Computed values

rVV10 run on C₃Br₃N₃ (No. 15), cell parameters taken from C₃Cl₃N₃ finished: average nearest-neighbour interatomic distance = 1.522 Å, avg. 1NN shell distance (Br site) = 1.893 Å
r2SCAN meta-GGA run on Sn₆S₂SeTe₃ (No. 47), cell parameters taken from Pb₆S₂SeTe₃ finished: average nearest-neighbour interatomic distance = 3.136 Å, mean Sn-site bond distance (CN = 6) = 3.159 Å
DFT (PBEsol) run on Ru₃Ni₂Cu (No. 99), cell parameters taken from Co₃Ni₂Cu finished: average nearest-neighbour interatomic distance = 2.412 Å, mean Ru-site bond distance (CN = 12) = 2.481 Å
r2SCAN meta-GGA run on Cr₂Co (No. 227), cell parameters taken from Cr₂Ru finished: average nearest-neighbour interatomic distance = 2.470 Å, mean Co-site bond distance (CN = 16) = 2.769 Å
r2SCAN meta-GGA run on SnMoS₄, nanosheet, biaxial in-plane strain ε = +1.6% finished: average nearest-neighbour interatomic distance = 2.446 Å, vertical distance between the top and bottom atoms = 3.148 Å, minimum distance from Sn to its nearest neighbors = 2.605 Å, maximum distance from Sn to its first-shell neighbors = 2.767 Å
rVV10 run on TiV₃Te₈ (No. 166), 120° magnetically ordered state finished: average nearest-neighbour interatomic distance = 2.754 Å
r2SCAN meta-GGA run on Ba₂HfTaO₆ (No. 123), +2% biaxial strain parallel to (110), zero out-of-plane strain finished: average nearest-neighbour interatomic distance = 2.245 Å, minimum distance from O to its nearest neighbors = 2.030 Å, maximum distance from O to its first-shell neighbors = 2.135 Å
HSE06 hybrid DFT run on Mg₂CdHgTe₄ (No. 82), +3% biaxial strain parallel to (001), zero out-of-plane strain finished: average nearest-neighbour interatomic distance = 2.865 Å, minimum distance from Mg to its nearest neighbors = 2.853 Å, maximum distance from Mg to its first-shell neighbors = 2.855 Å
r2SCAN meta-GGA run on Ti₅Ru₆ (No. 71), +2% biaxial strain parallel to (100), zero out-of-plane strain finished: average nearest-neighbour interatomic distance = 2.629 Å, minimum distance from Ru to its nearest neighbors = 2.606 Å, maximum distance from Ru to its first-shell neighbors = 3.099 Å
HSE06 hybrid DFT run on RaPbCl₆ (No. 148), cell parameters taken from RaSnCl₆ finished: average nearest-neighbour interatomic distance = 2.627 Å, mean Pb-site bond distance (CN = 6) = 2.523 Å
r2SCAN meta-GGA run on Sn₅Se₄Te (No. 71), cell parameters taken from Pb₅Se₄Te finished: average nearest-neighbour interatomic distance = 3.086 Å, mean Sn-site bond distance (CN = 6) = 3.127 Å
r2SCAN meta-GGA run on SrNiCuAu (Pm), +1% biaxial strain in the (100) plane, other dimensions held finished: average nearest-neighbour interatomic distance = 2.588 Å, minimum distance from Au to its nearest neighbors = 2.503 Å, maximum distance from Au to its first-shell neighbors = 3.343 Å